Computed values

Ba2GeTe2Se2 (P21/m), N substitutional on Se (N_Se) | DD-RSH-CAM (remark: further charges may be stable) | transition level above valence band (0/-1): 0.80 eV | transition level below conduction band (0/-1): 1.13 eV
MgGeO3 (Pbca), Al on Ge's site, site 8c at 0.19 0.03 0.84 | r2SCAN with HSE06 band edges | unpaired electrons (charge 0): 1 | unpaired electrons (charge -1): 0.00
beta-Si3N4, Hf–vacancy complex (Hf_Si–Va_Si) | HSE06 (remark: the host may rearrange around Hf_Si–v_Si(-1); the host may rearrange around Hf_Si–v_Si(-2); Hf_Si–v_Si can rearrange into a lower defect) | transition level above valence band (-1/-2): 1.69 eV | transition level below conduction band (-1/-2): 4.08 eV
LaZnSn (P63/mmc), (10-10) surface plane, outermost layer half a plane of La, subsurface ZnSn | r²SCAN | work function: 2.93 eV
Pd5InP (P4/mmm), (001) surface plane, outermost layer 2 Pd, subsurface P and, on the other side, outermost layer PdIn, subsurface 2 Pd | r²SCAN | mean surface energy: 1.43 J/m² | mean tensile surface stress averaged over directions: 2.1 N/m
low quartz (SiO2), Al–Ga complex (Al_Si–Ga_Si) | PBE0 | binding energy (positive if they attract) (Al_Si(0) + Ga_Si(0) → Al_Si–Ga_Si(0)): 0.59 eV | binding energy (positive if they attract) (Al_Si(-1) + Ga_Si(0) → Al_Si–Ga_Si(-1)): 0.71 eV | binding energy (positive if they attract) (Al_Si(-1) + Ga_Si(-1) → Al_Si–Ga_Si(-2)): -1.30 eV
Cu2ZnSiTe2Se2 (Fmm2), (010) surface plane, outermost layer half a plane of Cu2Te2, subsurface ZnSiSe2, from the bulk band edges | r²SCAN | ionization energy: 4.95 eV
MgGaN (P4/nmm), (001) surface plane, outermost layer Ga, subsurface N | r²SCAN | work function: 5.22 eV
AgGa0.5Rh0.5O2 (R-3m), chemically disordered alloy | r²SCAN | mean nearest neighbour distances (Ga–O): 2.00 Å | mean nearest neighbour distances (Rh–O): 2.04 Å
C22H18CoN2O10 (P-1) | r2SCAN+rVV10 | net magnetic moment: 0.06 μB/atom
wurtzite AlN (P63mc), Ge on Al's site next to Ge on Al's site | HSE06 (remark: the host may rearrange around Ge_Al–Ge_Al(-2)) | binding energy (positive if they attract) (Fermi level at the conduction band's bottom): 0.09 eV
monoclinic HfO2 (P21/c), Mg–Nb complex (Mg_Hf–Nb_Hf) | HSE06 (remark: the host may rearrange around Mg_Hf–Nb_Hf(+1); shallow levels aren't counted) | highest stable charge: 1 e